Simulation summary

Q: What does scalar-relativistic r²SCAN give for a two-atom system of uncharged Sc and Pb in free space (in the lowest electronic state located)?
A: The highest occupied molecular orbital energy at a separation of 2.2 Å is -3.77 eV, the highest occupied molecular orbital energy at a separation of 2.4 Å is -4.00 eV and the highest occupied molecular orbital energy at a separation of 2.6 Å is -3.88 eV.

Q: What does a mean-field microkinetic model on optB88-vdW//rev-vdW-DF2 (worse than guessing on published processes) give for thermal atomic layer deposition of Ni2Si by sequential exposure to NiCl2, Si2Cl6 and H2 on the Ni-terminated (100) surface of δ-Ni2Si (lattice parameters b < a < c) (doses: 10 Pa for 2 s then 100 Pa for 10 s then 100 Pa for 10 s, with 5 s purges) (remark: this model missed its lab check; growth from the precursor alone may be false; a dose's limit may be the assumed depth at some temperatures)?
A: The ALD window lower temperature limit, 50–400 °C scan is 125 °C and the upper bound of the ALD temperature window, 50–400 °C scan is 400 °C.

Q: What does optB86b-vdW give for monolayer PtSe2 on monolayer HfS2 (parallel, AbC AbC → AbC BcA sliding) (anion positions in capital letters, lowest plane first, strained to remove the lattice mismatch) (remark: not checked against measurements; sensitive to the choice of valence shells)?
A: The interlayer binding energy (in AbC AbC stacking) is 21.89 meV/Å², the sliding barrier (out of AbC AbC stacking) is 25.28 meV per unit cell, the sliding barrier per area (out of AbC AbC stacking) is 2.180 meV/Å², the sliding barrier (out of AbC BcA stacking) is 8.23 meV per unit cell and the peak interlayer shear stress (out of AbC AbC stacking) is 467 MPa.

Task: estimate the r²SCAN ΔSCF on HSE06 geometries result for an O atom (bonded to 3 Al at 1.75 to 1.80 Å; 5.2 Å into the amorphous Al2O3 from the interface) in a stack of Al2O3/In0.5Ga0.5As(110) stack (remark: atoms' shifts narrowly missed their lab check; one small model of the interface; the alloy is an ordered stand-in).
Answer: O 1s core-level shift with respect to the mean binding energy in the a-Al2O3 interior -0.68 eV

Task: estimate the r2SCAN result for a Si dangling bond (backed by three Si) with added OH near the interface of HfO2 on Si(001) (0.7 Å into the Si from interface 2, the lower (001) face of Si against HfO2) (remark: one site in one model; the site was built around H, so may be tight; a lower structure may be missing; the passivant also bonds to other atoms; a nearby site is lower; a lower state of another sort isn't counted; not checked against measurements).
Answer: OH-radical binding energy (bound if >0), q = 0 before and after binding 5.61 eV, binding energy (positive if bound) relative to a free OH radical (Fermi level at the VBM of Si) 5.46 eV, binding energy (positive if bound) relative to a free OH radical (Fermi level at mid-gap of Si) 5.08 eV and binding energy (positive if bound) relative to a free OH radical (Fermi level at the CBM of Si) 4.70 eV

Q: What does r2SCAN give for a freestanding 0.43-nm-diameter nanowire oriented along the [110] direction of cubic ZrN in Fm-3m, cubic (Zr2N2 per period, 4 atoms in total) (remark: magnetic here, unlike the bulk, perhaps spuriously)?
A: The average change in bond distances from the unrelaxed bulk cut to the optimized geometry is -11 % and the greatest width of the nanowire between atomic centres is 2.5 Å.

Q: What does r2SCAN give for P-for-Si substitution at the (211) twin boundary in C11b MoSi2 (on a Si site at a distance of 3.4 Å from the grain boundary plane, 1 solute atom per 0.85 nm² of boundary) (remark: not checked against measurements)?
A: The energy change on moving the solute from a substitutional site in bulk MoSi2 to the segregation site is -0.07 eV.

Task: estimate the rev-vdW-DF2 result for an ordered monolayer of the phosphonic acid C6H7O3P (R-PO(OH)2 → RPO3* + H2, R = phenyl) on clean TiN(100) (areal density 4.48 nm⁻², 2-molecule supercell) (remark: this kind of calculation missed its lab check; such tilts were far too large).
Answer: average inclination of the tails to the substrate normal 6 degrees

Task: estimate the harmonic transition-state theory on RPBE//rev-vdW-DF2 result for the reaction Ir(C2H4)2(Cp)* → Ir(C2H4)2* + (Cp)* on Al/Ir-terminated IrAl(110) (remark: the path may rise further; a lower path, on which other bonds change too, may exist; only an estimate, as no saddle converged).
Answer: lg(k_rev/s⁻¹) at 300 °C, site-normalised, unit coverages -17.3 and log10 of the reactive sticking coefficient at 300 °C -28.7

Q: What does B3LYP-D4/C-PCM with no outer waters give for the AsO3(OH)²⁻ ion in water solution (T-4 geometry, singlet spin state)?
A: The bond length R(As–O_oxo) is 1.686 Å and the As–O distance to the hydroxido ligand is 1.828 Å.

Q: What does PBEsol ΔSCF on r²SCAN geometries give for a B_Si-In_Si pair in diamond cubic Si (charge 0, atom: Si with 3 Si at 2.33 to 2.36 Å and 1 In at 2.54 Å, 2.5 Å from the defect) (remark: such values missed their lab check; the ground state's spin is unsure; one k-point can split like atoms by about 0.3 eV; the frozen core may make Si's shifts 10 to 20% too large; less sure, as charge may have moved towards the hole)?
A: The Si 2p core-level shift (CLS) referenced to the ideal bulk crystal is -0.52 eV.

Task: estimate the rev-vdW-DF2 result for the tetragonal Al3Zr (101) surface in I4/mmm, tetragonal (outer planes as cut: Al/Zr/Al/Al at depths of 0.0/0.5/1.0/1.5 Å, axes: 4.0 × 4.0 × 17.3 Å) (remark: not checked against measurements).
Answer: surface energy per unit area (at mid-range chemical potentials) 1.8 J m-2, surface energy per unit area (Al-poor limit) 1.9 J m-2 and surface energy per unit area (Al-rich limit) 1.8 J m-2